DFT results

Within GGA-PBEsol, ZnSnN2 (space group R3m) (-2% biaxial strain in the (0001) plane) is found to have a V/N of 13.2 A^3/atom.